Computed values

Task: estimate the PBEsol result for the band of the bend of NH bonded to Hf and N (mixed with the twist of NH2 bonded to Hf and N; the higher in wavenumber of 2 such; one mode per cell) at the reacting site after the step O-HfCl3* + N2H4 → O-HfCl2(NHNH2)* + HCl (earlier: HfCl4 binds at O-H and loses Cl as HCl) on α-cristobalite SiO2(101) with 4.9 single silanols per nm² (1.6 nm² cell) (remark: not checked against measurements; the product may have lower forms; rough, from few k-points).
Answer: infrared intensity (per cell, summed over both in-plane directions) 3.3 km/mol

Task: estimate the PBEsol result for the band of the antisymmetric Si-H stretch of SiH3 bonded to Si (2 modes per cell) at the reacting site after the step SiH4(g) → SiH3* + H* (at the two atoms of one dimer (bare Si and bare Si)) on clean Si(001)-2×1 (2.4 nm² cell) (remark: not checked against measurements; the product may have lower forms; rough, from few k-points).
Answer: infrared intensity (per cell, summed over both in-plane directions) 140 km/mol

Task: estimate the PBEsol result for the band of the symmetric N-H stretch of weakly hydrogen-bonded NH2 bonded to Si (the higher in wavenumber of 2 such; 3 modes per cell) at the reacting site after the step N-H* + MoCl5 → N-MoCl4* + HCl on β-Si3N4(0001) with 6.0 NH2/nm² and 6.0 NH/nm² (1.5 nm² supercell) (remark: not checked against measurements; the product may have lower forms).
Answer: infrared intensity (per cell, field normal to the surface) 31 km/mol

Q: What does rev-vdW-DF2 give for the band of the umbrella of CH3 bonded to O (mixed with the C-C stretch of CH bonded to two C; one mode per cell) at the reacting site after the step O-H* + Hf(MeCp)2Me(OMe) → O-Hf(MeCp)2(OMe)* + CH4 on (0001)-oriented α-Al2O3 with a hydroxylated surface (15.3 bridging OH sites/nm²) (1.4 nm² supercell) (remark: not checked against measurements; the product may have lower forms)?
A: The infrared intensity (per cell, field normal to the surface) is 0.0 km/mol.

Task: estimate the r2SCAN+rVV10 result for the band of the skeletal bend at C bonded to C and three F (mixed with the skeletal bend at Hf bonded to seven O; skeletal bend at C bonded to C and two O; the 4th highest in wavenumber of 4 such; one mode per cell) at the reacting site after the step OH* + CF3COOH → O2CCF3* + H2O on hydroxylated (-111) surface of monoclinic HfO2 with 2.3 terminal OH/nm² and 2.3 bridging OH/nm² (1.3 nm² supercell) (remark: not checked against measurements; the product may have lower forms).
Answer: infrared intensity (per cell, field normal to the surface) 0.0 km/mol